Computed values

At the r2SCAN level, GeSi5C2 (Amm2) shows a volume of 15.1 Å³/atom.
At the HSE06 level, PtRuNi₂Si₂ (P4mm, tetragonal) shows a bulk modulus of 246 GPa.
According to r2SCAN, PtCu₆Zn (P4/mmm, tetragonal) has a resistivity at 300 K of 4.9 μΩ cm.
According to PBEsol, NbMoSi (Fmmm, orthorhombic) has a lowest optical phonon at the zone centre (negative if imaginary) of 146.2 cm⁻¹, an electron-phonon coupling constant λ of 0.654 and an electrons' mean free path at 300 K of 3.040 nm.
According to PBEsol, Na₃Ca₃AsSb₂ (P6̄2m, hexagonal) (remark: without LO-TO splitting) has a highest zone-center phonon of 228 cm-1.
At the vdW-DF2 level, ordered AlP₀.₂Sb₀.₈ (R3m, rhombohedral) (remark: doubtful: the gap is so narrow that the bands may be crossed or inverted) shows a computed smallest direct gap of 0.037 eV.
According to r²SCAN+SOC, NbW₂Mo₉ (Immm, orthorhombic) (+0.75% biaxial strain in the (010) plane) has a volume of 16.0 Å³/atom.
According to r2SCAN, SrZn₂ (P4/nmm, tetragonal) (on the lattice of SrAl2) has a mean distance to the nearest neighbour of 2.860 Å and a mean distance from the Zn site to its 4 nearest neighbours of 2.625 Å.
At the HSE06 level, ScRhH₆ (R3̄m, rhombohedral) shows a computed band gap of 0.70 eV.
According to rSCAN, NaCdBi (F-43m) has a volume of 30.0 Å³/atom.
At the PET-MAD-S 1.6 (machine-learned potential) level, LaCuIn₃ (I4mm, tetragonal) shows a bulk modulus of 74 GPa.
According to r2SCAN, FrRhF₆ (R3̄, rhombohedral) (remark: doubtful: two programs disagree under PBEsol) has a volume of 18.3 Å³/atom.
At the r²SCAN+D3(BJ) level, SrSiAs2 (I-42d) (remark: doubtful) shows a mean electronic relative permittivity of 9.529 and a long-wavelength refractive index (mean over directions) of 3.087.
According to PBEsol, ordered Ba₀.₁₂₅Sr₀.₈₇₅Si₂ (Pm, monoclinic) has a formation energy of -0.36 eV/atom.
According to r2SCAN, In3GaAlSb5 (Imm2) (remark: without LO-TO splitting) has a highest zone-center phonon of 313 cm-1.
At the r²SCAN-L level, Ge₂PtSe₃S₃ (Cm, monoclinic) shows a computed band gap of 0.55 eV.
At the MS0 level, PdGeF₆ (R3̄m, rhombohedral) (remark: doubtful: it relaxed to a cell whose proportions differ from the given one's by over 8%) shows a volume of 14.9 Å³/atom.
According to HSE06, Pt₃Au₆ZnHg₂ (Cmm2, orthorhombic) (+2% biaxial strain in the (100) plane, other dimensions held) has a density of states within about 0.4 eV of the Fermi level of 0.256 states/eV per atom, an energy relative to the unstrained cell of 11.39 meV/atom and a mean in-plane stress, positive in tension of 4.962 GPa.
According to r2SCAN, Ba₄SbCl₅ (Immm, orthorhombic) has an electron effective mass of 0.48 m_e.
At the PET-OMAD-S (machine-learned potential) level, Cd4MgSe5 (I-4m2) shows a shear modulus (Hill average) of 13.97 GPa, a Young's modulus (Hill average) of 38.31 GPa, an elastic constant C11 of 73.05 GPa, an elastic constant C12 of 32.30 GPa, an elastic constant C13 of 44.31 GPa and an elastic constant C33 of 59.21 GPa.
At the r2SCAN level, Ti₃In (I4/mmm, tetragonal) shows a resistivity from phonons at 300 K (in the basal plane) of 28.91 μΩ cm, a resistivity from phonons at 300 K (along c) of 91.65 μΩ cm, an electron-phonon coupling constant λ of 0.348 and an electrons' mean free path at 300 K of 4.471 nm.
At the LDA level, HfZrCO (P4/mmm, tetragonal) (remark: without LO-TO splitting) shows a highest zone-center phonon of 568 cm-1.
At the PBEsol level, La₃Te₂S (P3̄m1, trigonal) shows a bulk modulus of 69 GPa.
According to r2SCAN, La2Hf2O7 (C2/m) has a mean distance from Hf to its 4 nearest neighbours of 1.982 Å.
According to r2SCAN, Ba₂TiMnO₆ (Fm3̄m, cubic) (remark: not the ground state) has a largest spin moment on one atom of 2.615 μB.
According to N12, Ta₂VSi₂Ge (Cmmm, orthorhombic) has a volume of 14.9 Å³/atom.
At the r²SCAN-L level, Sc₂Ag₃ (I4/mmm, tetragonal) shows a computed band gap of 0.00 eV.
According to MACE-MPA-0 (machine-learned potential), TiFeCoSi (F4̄3m, cubic) (remark: without LO-TO splitting) has a highest zone-center phonon of 346 cm-1.
At the r2SCAN level, AgHg2GaTe4 (I-42m) shows a lowest optical phonon at the zone centre (negative if imaginary) of 22.34 cm⁻¹.
According to HSE06, TiCoSi (P4/nmm, tetragonal) has a density of states within about 0.2 eV of the Fermi level of 0.576 states/eV per atom, a shear modulus (Hill average) of 105.5 GPa, a Young's modulus (Hill average) of 267.6 GPa, an elastic constant C11 of 284.4 GPa, an elastic constant C12 of 174.9 GPa and an elastic constant C13 of 108.8 GPa.
According to PBEsol, Zr₂Se (P6₃/mmc, hexagonal) (+0.5% biaxial strain in the (11-20) plane) has a lowest optical phonon at the zone centre (negative if imaginary) of 77.89 cm⁻¹.
According to PBEsol, TiAlC (P4/nmm, tetragonal) has a bulk modulus of 157 GPa.